Computed values

Formula; Case; Functional; Remark; Site spin magnetisation (Voronoi-cell integration) [electrons]
monoclinic HfO₂; substitutional S impurity at the O site complexed with a substitutional S impurity at the O site, charge +1, spin 1/2, on the O site with 3 Hf at a mean 2.08 Å and the O site with 3 Hf at a mean 2.08 Å, about C1 symmetry, nucleus: Hf with 6 O at 2.04 to 2.26 Å and 1 S at 2.60 Å, 2.6 Å from the atom with the most spin; r2SCAN on HSE06 geometries; this charge is never the stable one; -0.002
4H-SiC; substitutional Re impurity at the Si site, 4H polytype, charge 0, spin 1/2, on the hexagonal site of Si, about Cs symmetry, nucleus: Si with 4 C at 1.88 to 1.89 Å, 3.13 Å from the atom with the most spin; DD-PBE0 on HSE06 geometries; a mean over unlike nuclei or directions; 0.018
monoclinic ZrO₂; substitutional Mo impurity at the Zr site, charge -1, spin 3/2, about C1 symmetry, nucleus: Mo with 6 O at 2.03 to 2.25 Å, part of the defect and with the most spin; r2SCAN on HSE06 geometries; -; 2.384
Ge; Ta at a substitutional site, at the measured lattice, charge -1, spin 1, about Td symmetry, nucleus: Ge with 4 Ge at 2.44 to 2.45 Å, 4.03 Å from the atom with the most spin, mean of 12 alike; DD-PBE0 on HSE06 geometries; -; 0.017